Crystal	Symmetry	System	Functional	Remark	Result
the reaction Al(iPr-amd)(CH3)2* → Al(iPr-amd)(CH3)* + CH3* on Cu(111)	-	iPr-amd: N,N'-diisopropylacetamidinate	optB88-vdW//rev-vdW-DF2	the same calculation in rev-vdW-DF2 missed its lab check	forward barrier Ea,fwd, referenced to the adsorbed reactant 0.80 eV; apparent activation barrier, referenced to the gas-phase reactant -0.37 eV
gas-phase dissociative attachment (e + CoCl2(AsH3) → AsH3 + CoCl2⁻)	-	-	B2GP-PLYP-D3(BJ)//ωB97X-D3(BJ)	not checked against measurements; spin-contaminated	0 K thermochemical threshold energy -2.13 eV
NH2 adsorbate on bixbyite In2O3(111) bearing 3.4 bridging F per nm² from fluorination	-	molecularly adsorbed at 0.56 per nm²	r2SCAN+rVV10	-	top harmonic vibrational wavenumber of the adsorbate 3531 cm^-1
nickel monoaluminide	No. 221	isolated 1.07 nm thick (111) slab, 13-atomic-layer slab, Al termination on both surfaces, ordered N overlayer adsorbed on the upper one at a coverage of 7.1 atoms/nm²	r²SCAN	-	relaxed interlayer spacing d_1,2 (layers numbered from the top) 1.070 Å; relaxed interlayer spacing d_2,3 (layers numbered from the top) 0.472 Å; relaxed interlayer spacing d_3,4 (layers numbered from the top) 0.978 Å
β-Si3N4(10-10) surface with 4.5 NH2/nm² and 4.5 NH/nm²	-	reaction NH2* + aniline → NHPh* + NH3 (surface group's replacement), simulation box cross-sectional area: 1.32 nm2	HSE06-D3(BJ)//r2SCAN+rVV10 with a ωB97M-V cluster correction	not checked against measurements	E(TS) − E(adsorbed reactants) 1.78 eV; TS energy relative to isolated reactants 0.85 eV; backward activation energy from the adsorbed product complex 1.34 eV; effective barrier with desorption included (largest climb from any state to a later one along the reaction path) 1.78 eV
Si(100)-(2×1), with one H on each dimer atom	-	etch step (*O)(*Si)(*SiH)SiH + H(g) → (*Si)(*SiH)SiH2 + *O• (H• breaking the Si-O back bond, from the Si side; O inserted in one of its back bonds), 1.18 nm² cell	r2SCAN+rVV10	other bonds change too	ΔZPE_rxn (separated reactants → product) 0.13 eV
θ-Al2O3	C2/m	vacancy of Al, charge -2, spin 1/2, on the Al site with 4 O at a mean 1.77 Å, about Cs symmetry, nucleus: Al with 4 O at 1.73 to 1.77 Å, 3.18 Å from the atom with the most spin	DD-PBE0 on HSE06 geometries	-	²⁷Al CQ -5.67 MHz; local spin population from Voronoi analysis -0.001 electrons
bare MgO(100) surface	-	Si atom (in H9NSi3; bonded to 2 H and N, and to O of the surface) of reacted trisilylamine (rearranged), surface concentration Γ = 0.71 nm⁻²	r2SCAN ΔSCF on r2SCAN+rVV10 geometries	not checked against measurements; other products may be lower	chemical shift of the silicon 2p3/2 binding energy relative to silicon bound to 3 H and N in SiH3(NSi2H6) vapour -1.47 eV; initial-state part of the Si 2p3/2 shift (relative to Si bonded to 3 H and N in gaseous SiH3(NSi2H6)) -0.35 eV; final-state (screening) part of the Si 2p3/2 shift (relative to Si bonded to 3 H and N in gaseous SiH3(NSi2H6)) -1.12 eV
process MoCl2Br2(g) + e⁻ → MoClBr2(g) + Cl⁺(g) + 2e⁻	-	-	CCSD(T)//ωB97X-D3(BJ)	not checked against measurements; some of this molecule's thresholds have a large triples correction	0 K thermochemical threshold energy 16.28 eV
amorphous Si3N4 with 4.3 NH2/nm² and 4.3 NH/nm² vs amorphous SiO2 with 4.1 OH/nm²	-	initial uptake of MoCl5 after the inhibitor acetylacetone (enol) (100 Pa; a layer with a one-molecule gap in each cell wherever it stays), precursor pressure of 10 Pa	transition-state theory on optB88-vdW//r2SCAN+rVV10 (no better than guessing on published processes)	r2SCAN+rVV10 missed its lab check on sticking probabilities; first steps on ideal surfaces, not a film's selectivity; one patch of a glass that a learned potential made; the slab has a lower form; this approach missed its lab check on selectivity; uptake on Si3N4 may be too high; uptake on SiO2 may be too low	log10(R_Si3N4/R_SiO2) for uptake at 400 °C -6.9; log10(R_Si3N4/R_SiO2) for uptake at 550 °C -6.0
SiF(OSiH3) + F channel of gas-phase SiF2(OSiH3) dissociation	-	-	B2GP-PLYP-D3(BJ)//ωB97X-D3(BJ)	not checked against measurements	bond dissociation energy D_0 4.58 eV
gaseous BaCl⁻	-	singlet, anion of: barium monochloride	ωB97X-D3(BJ)	-	zero-point vibrational energy (ZPVE) 0.016 eV; harmonic vibrational frequency 261 cm^-1
a-In-Ga-O (cation ratio In:Ga = 1:2)	-	Ga atom (bonded to 6 O; to 5 O without the defect; 2.35 Å from the defect) at interstitial H (charge -1; as a hydroxyl; nearest metals Ga at 2.3 Å, Ga at 2.5 Å, In at 2.7 Å, Ga at 2.9 Å and In at 3.1 Å)	r²SCAN	not checked against measurements; a learned potential made the glass; metals trap two of the electrons, and in HSE06 such forms are almost never as stable as charge +1; without the cell's charged background, about 0.2 eV higher per unit of positive charge; with the core hole its sign may differ	initial-state Ga 1s core-level binding energy shift relative to the Ga average in the defect-free film 0.06 eV; Ga 1s BE shift (initial state only, same atom, defective minus pristine) 0.30 eV
a-In–Ga–Zn–O with cation ratio In:Ga:Zn = 4:1:1	-	Ga atom (neighbours O at 1.79, 1.84, 1.85 and 1.92 Å; nearest metal In at 3.00 Å), sample 2, generated by quenching, no defect introduced	HSE06 ΔSCF on r2SCAN geometries	not checked against measurements; a learned potential made the glass	ΔEB(Ga 2p) with respect to the pristine-film Ga average -0.16 eV
Ca-substituted wurtzite AlN, 6.25% on cation sites, with 2.08% of N sites vacant to compensate	-	stress-free, Al45Ca3N47 SQS supercell, one configuration, monodomain	LDA	not checked against measurements	e33 2.31 C/m2; e31 -0.42 C/m2; e15 -0.38 C/m2; e31,f piezoelectric coefficient of a substrate-clamped film -1.22 C/m2
Ru(0001) whose terrace holds 4.0 O atoms per nm²	-	etch step *RuO + *O → RuO2(g) (the Ru is an adatom, and takes O from the terrace), periodic surface cell, 1.01 nm² in area	transition-state theory on r2SCAN+rVV10	not checked against measurements; the products lie above the transition state	log10 k for crossing the barrier at 25 °C (k in s⁻¹) 5.4; log10 k for crossing the barrier at 250 °C (k in s⁻¹) 8.7; log10 k for crossing the barrier at 600 °C (k in s⁻¹) 10.4
gas-phase reaction Mo(NtBu)2(NEt2)2 → Mo(NtBu)2(NEt2) + NEt2	-	-	a collision-limit estimate on r2SCAN-D4//PBE0-D3(BJ)	not checked against measurements	upper-limit estimate of log10(k∞ / s⁻¹) at T = 200 °C -11.5; upper-limit estimate of log10(k∞ / s⁻¹) at T = 300 °C -5.8; upper-limit estimate of log10(k∞ / s⁻¹) at T = 400 °C -1.7
amorphous InGaZnO4 of low density (5.53 g/cm³)	-	O atom (bonded to 1 In, 1 Ga and 2 Zn; 2.46 Å from the defect) at interstitial H (charge +1; as a hydroxyl; nearest metals Zn at 2.4 Å, Ga at 2.6 Å, Ga at 2.6 Å, In at 3.1 Å and Zn at 3.2 Å)	r²SCAN	not checked against measurements; a learned potential made the glass; without the cell's charged background, about 0.2 eV higher per unit of positive charge; with the core hole its sign may differ	initial-state O 1s core-level binding energy shift relative to the O average in the defect-free film 0.10 eV; O 1s BE shift (initial state only, same atom, defective minus pristine) 0.05 eV
monoclinic hafnium dioxide	-	carbon–carbon complex (C_{O}–C_{O}), charge 0, at a 4-fold site of O and a 3-fold site of O, C1 symmetry, local vibrational mode: the only one, mainly a stretch of C-C	r²SCAN	its lab check passed, but had no case like this	harmonic vibrational frequency 1327 cm^-1; harmonic wavenumber for ¹²C → ¹³C isotopic substitution at both C sites of the defect 1275 cm^-1
AlH2F* → AlHF* + H* on the Al-terminated RuAl(100) surface	-	-	rev-vdW-DF2	this method puts whole depositions too far uphill	reaction energy relative to isolated adsorbed species, without coadsorbate interactions 0.52 eV
organosilicate glass (SiCOH) with 25% of its bridges as Si-CH2-Si (Si32C16O48H32 model)	-	reaction Si-C + H2O → Si-OH + H-C of one molecule with one Si-C bond, attack at the Si of one SiO2C2 unit, 1.87 Å bond taken as typical, leaving C attached to 2 H and 2 Si at 108°, 108° and 120° to this bond	r2SCAN on r2SCAN+rVV10 geometries	the same calculation in r2SCAN+rVV10 missed its lab check on reaction energies; the glass is a bond-switching model	ΔEr with respect to the isolated gas molecule and the empty glass host (exothermic if < 0) -0.13 eV
the aqueous cleavage of the Si-C bond of Si(OH)3-CH2CH2SiH3 (a cluster model of SiC or SiCO) by acid hydrolysis with H3O⁺	-	3 further explicit waters, etchant at 1 mol/L, dissociative path	r2SCAN-D4/SMD//B3LYP-D4	this method missed its lab check; probably too high, as the hydronium must stay beside the bond	Gibbs free energy of the reactant complex relative to the separated reactants at 25 °C 19.8 kJ mol⁻¹; Gibbs energy of the first transition state relative to the separated reactants (Si-C breaks and 2 H transfers, 25 °C) 174.5 kJ/mol; relative Gibbs free energy of the intermediate at 25 °C (bond broken and not replaced, separated reactants = 0) 90.0 kJ mol⁻¹; ΔGPC relative to isolated reactants (T = 25 °C) -62.8 kJ mol⁻¹
amorphous SiO2 with 4.1×10¹⁴ OH/cm²	-	reaction O-H* + HfCl4 → O-HfCl3* + HCl at a full inhibitor layer of bis(dimethylamino)dimethylsilane (bound by SiMe2(NMe2)2 + H* → SiC4H12N* + C2H7N; 2.1 per nm²), less one molecule per cell,, 1.45 nm² of surface per supercell	rev-vdW-DF2//r2SCAN+rVV10	not checked against measurements; an unconfirmed saddle; one patch of a glass that a learned potential made; the reference layer relaxed to a lower form; the slab has a lower form	ETS relative to the separated reactants -0.20 eV; ETS − EIS, with the adsorbed state as initial state (IS) 0.62 eV; TS energy on the inhibited surface relative to that on the uninhibited surface, each at its best site 0.27 eV
SiGe:In (F-43m, N_In = 8.7×10²⁰ cm⁻³, 3.7% of Si sites)	-	ordered alloy, neutral dopants in a periodic supercell, undoped r2SCAN lattice parameters, without SOC	TASK on r2SCAN geometries	the same calculation in HSE06 missed its lab check	rigid-band m*_opt of the dopant-free host at matched hole concentration 0.301 m₀; bare plasma frequency ωp of the pristine host under rigid-band p-type doping to the same carrier density 1.99 eV
ligand exchange reaction [Y(H2O)8]³⁺ + NO3⁻ → [Y(NO3)(H2O)7]²⁺ + H2O in water	-	ligand, in any protonation state: nitrate	ωB97M-V/SMD//B3LYP-D4 with 12 explicit outer waters	this method missed its lab check; the method's mean absolute error on like measurements is 1.8 log units	log10 of the association constant at 25 °C 3.2; standard Gibbs free energy of reaction at 25 °C -18.2 kJ mol⁻¹
a-In–Ga–Zn–O with cation ratio In:Ga:Zn = 2:1:2	-	In atom (with a share of the trapped electrons; neighbours O at 2.15, 2.19, 2.19 and 2.19 Å; nearest metal Zn at 2.76 Å; 1.76 Å from the defect) at an O vacancy (charge 0; the missing O was bonded to 1 In, 1 Ga and 1 Zn; nearest metals Zn at 1.7 Å, In at 1.8 Å, Ga at 2.4 Å, Zn at 2.9 Å and In at 3.2 Å)	HSE06 on r2SCAN geometries	such values missed their lab check, which had only other elements; a learned potential made the glass	C_Q (e²qQ/h) of ¹¹⁵In 359 MHz; η (EFG) 0.17
amorphous phase of AuAl	-	melt-and-quench method	GGA-PBEsol	a learned potential made the glass	DOS(EF) 0.29 states/(eV atom); energy above the P21/m crystal 0.113 eV/atom
Ti(cyclo[CCHCHCHCH])(CH3)2Cp adsorbed on N/Ti-terminated TiN(100)	-	-	rev-vdW-DF2	-	shortest adsorbate-to-substrate Ti–N bond distance 2.04 Å; shortest Ti(adsorbate)–Ti(surface) bond length 2.98 Å; shortest adsorbate-to-substrate C–Ti bond distance 2.28 Å; longest Ti–C bond in the adsorbed species 2.52 Å; max. C-C bond length (adsorbate) 1.46 Å
Ag substituting for Ti in amorphous Ti42Si8N50	-	site-averaged	RPBE on r2SCAN geometries	not checked against measurements; a learned potential made the glass	E_sub with μ_Ag and μ_Ti set to the bulk elements 3.53 eV
reaction AlBrI2(a) → AlBrI(a) + I(a) on Al-terminated γ-TiAl(110)	-	-	rev-vdW-DF2	this method puts whole depositions too far uphill	reaction energy relative to isolated adsorbed species, without coadsorbate interactions -0.03 eV
loss of one Br atom from adsorbed Al(C2H5)3Br to the Al/Sc-terminated Al3Sc(111) surface, leaving Al(C2H5)3* and Br*	-	-	rev-vdW-DF2	this method missed its lab check; no saddle was found on the path	maximum energy along the proposed reaction path, relative to the adsorbed reactant 0.02 eV
wurtzite CoO(0001) with 5.7 bridging OH per nm² (a model of cobalt's native oxide)	-	reaction [C2H3O2]* + Hf(NMe2)4 → NMe2* + [C2H3O2]Hf(NMe2)3* (Hf(NMe2)4 = tetrakis(dimethylamido)hafnium) at a full inhibitor layer of acetic acid (bound by AcOH + OH* → C2H3O2* + H2O; 5.7 per nm²), 1.40 nm² cell	rev-vdW-DF2//r2SCAN+rVV10	not checked against measurements; this method nearly closes the oxide's gap	E(adsorbed products) − E(separated reactants) 0.25 eV